At the DFT (r2SCAN) level, Sc3Rh5 [Cmmm] shows a mean Bader charge (Sc) of 1.57 e and a mean Bader charge (Rh) of -0.94 e.

According to DFT (r2SCAN), Ca$_{2}$AgWO$_{6}$ (calcium silver tungsten oxide) [No. 1] has a Neel temperature of 34 K, a mean field temperature of 47 K, a Curie Weiss temperature of -25 K, a magnon bandwidth of 28 meV, a fastest magnon speed of 17 km/s and a slowest magnon speed of 3.6 km/s.